Simulation summary

We ran ωB97M-V/SMD//B3LYP-D4 on hydrolysis of the Ge–O bond of Ge(OH)F2-OSiH3 (a cluster model of SiGe oxide) in aqueous solution (neat H₂O, associative path, 3 added explicit H₂O) (remark: this method missed its lab check; the change with temperature is unreliable) and found that its overall free-energy barrier ΔG‡ (80 °C, largest climb from the reactants or any earlier minimum, even an off-pathway one) is 26.8 kJ/mol, its lg(k/s⁻¹) per bond from Eyring theory in pure H2O at 80 °C is 8.9, its overall free-energy barrier ΔG‡ (160 °C, largest climb from the reactants or any earlier minimum, even an off-pathway one) is 38.9 kJ/mol and its lg(k/s⁻¹) per bond from Eyring theory in pure H2O at 160 °C is 8.3.

We ran ωB97M-V/SMD//B3LYP-D4 on acid hydrolysis of the Si–N bond in the silicon nitride cluster model SiF3-N(SiH3)2 by H3O⁺ in aqueous solution (no further explicit solvent waters, etchant at 1 M, associative pathway) (remark: this method missed its lab check; the change with temperature is unreliable; with so few waters the barrier may be far off; ωB97M-V's Si-N barriers are far below those from measured etch rates) and found that its Δ‡G at 80 °C (greatest increase from the reactants or any preceding local minimum) is 101.1 kJ/mol, its log10 of the per-bond transition state theory rate in s⁻¹ at 80 °C in 1 M etchant is -2.1, its Δ‡G at 160 °C (greatest increase from the reactants or any preceding local minimum) is 111.5 kJ/mol and its log10 of the per-bond transition state theory rate in s⁻¹ at 160 °C in 1 M etchant is -0.5.

When OH⁻-induced splitting of In(OH)2(H2O)-PH2 (InP model cluster) at its In–P bond under aqueous conditions (without additional explicit water molecules, etchant 1 mol L⁻¹, hydrolysis route) is calculated with ωB97M-V/SMD//B3LYP-D4 (remark: this method missed its lab check; the change with temperature is unreliable; the metal has fewer neighbors than in many solids, so may react far more easily than its film; the metal may hold too few waters; with so few waters the barrier may be far off; ωB97M-V's barriers on metals are below measured ones), the Δ‡G at 80 °C (greatest increase from the reactants or any preceding local minimum) is 105.1 kJ/mol and the log10 of the per-bond transition state theory rate in s⁻¹ at 80 °C in 1 M etchant is -2.7.

We ran ωB97M-V/SMD//B3LYP-D4 on the aqueous cleavage of the Ti-O bond of TiF3-OSi(OH)3 (a cluster model of a silicate of Ti) by acid hydrolysis with H3O⁺ (3 further explicit waters, etchant at 1 mol/L, hydrolysis) (remark: this method missed its lab check; the change with temperature is unreliable; the metal has fewer neighbors than in many solids, so may react far more easily than its film; the metal may hold too few waters; ωB97M-V's barriers on metals are below measured ones; forms with a further bridge, which can be much lower, were left out) and found that its Δ‡G at 80 °C (greatest increase from the reactants or any preceding local minimum) is 56.3 kJ/mol, its log10 of the per-bond transition state theory rate in s⁻¹ at 80 °C in 1 M etchant is 4.5, its Δ‡G at 160 °C (greatest increase from the reactants or any preceding local minimum) is 71.7 kJ/mol and its log10 of the per-bond transition state theory rate in s⁻¹ at 160 °C in 1 M etchant is 4.3.

We ran ωB97M-V/SMD//B3LYP-D4 on aqueous-phase splitting of the Ga(OH)2(H2O)-OZn(OH)(H2O)2 cluster at its Ga-O linkage by HF (model for IGZO, ITO and other In, Ga, Zn or Sn oxides) (3 added explicit waters, c(etchant) = 1 mol/L, via initial addition of the new group to the metal) (remark: this method missed its lab check; the change with temperature is unreliable; the metal has fewer neighbors than in many solids, so may react far more easily than its film; the metal may hold too few waters; ωB97M-V's barriers on metals are below measured ones; forms with a further bridge, which can be much lower, were left out) and found that its Δ‡G at 80 °C (greatest increase from the reactants or any preceding local minimum) is 35.1 kJ/mol and its log10 of the per-bond transition state theory rate in s⁻¹ at 80 °C in 1 M etchant is 7.7.

We ran ωB97M-V/SMD//B3LYP-D4 on the aqueous cleavage of the Si-Cl bond of Si(SiH3)3-Cl (a cluster model of silicon after a halogen's etch) by F⁻ (2 further explicit waters, etchant at 1 mol/L, associative path) (remark: this method missed its lab check; the change with temperature is unreliable; rough, as its top isn't a saddle) and found that its Δ‡G at 80 °C (greatest increase from the reactants or any preceding local minimum) is 34.2 kJ/mol and its log10 of the per-bond transition state theory rate in s⁻¹ at 80 °C in 1 M etchant is 7.8.

We ran ωB97M-V/SMD//B3LYP-D4 on the acid hydrolysis of the Si–C bond in SiF3-CH2CH2SiH3 (a cluster model of SiC or SiCO) by H3O⁺ in aqueous solution (with 3 extra explicit water molecules and 1 M etchant, via an associative route) (remark: this method missed its lab check; the change with temperature is unreliable; probably too high, as the hydronium must stay beside the bond) and found that its Δ‡G at 80 °C (greatest increase from the reactants or any preceding local minimum) is 194.2 kJ/mol, its log10 of the per-bond transition state theory rate in s⁻¹ at 80 °C in 1 M etchant is -15.9, its Δ‡G at 160 °C (greatest increase from the reactants or any preceding local minimum) is 211.7 kJ/mol and its log10 of the per-bond transition state theory rate in s⁻¹ at 160 °C in 1 M etchant is -12.6.

When HF/H3O⁺-mediated cleavage of the W–N bond in aqueous solution (oxidised tungsten nitride surface modelled as a WO2(OH)-NHWO2OH cluster) (3 additional explicit water molecules, 1 M preassociated etchant, incoming ligand binds to the metal first) is calculated with ωB97M-V/SMD//B3LYP-D4 (remark: this method missed its lab check; the change with temperature is unreliable; the metal has fewer neighbors than in many solids, so may react far more easily than its film; the metal may hold too few waters; ωB97M-V's barriers on metals are below measured ones; forms with a further bridge, which can be much lower, were left out), the Δ‡G at 80 °C (greatest increase from the reactants or any preceding local minimum) is 32.1 kJ/mol and the log₁₀(k_TST/s⁻¹) per bond (80 °C, [preassociated etchant] = 1 M) is 8.1.